DFT results

When antisite osmium on the aluminum sublattice (OsAl) in OsAl (space group No. 221) is calculated with RPBE (remark: it's magnetic in only some functionals), the μ_Os of the defect atom (local, > 0 if aligned with the cell moment) is 0.93 Bohr magnetons.